We ran PET-OMat-S (machine-learned potential) on CdHg₄Se₃Te₂ (space group Imm2, orthorhombic) (+0.8% biaxial strain in the (001) plane) and found that its E_strain is 0.473 meV atom⁻¹ and its average of the two in-plane principal stresses (tension taken as positive) is 0.284 GPa.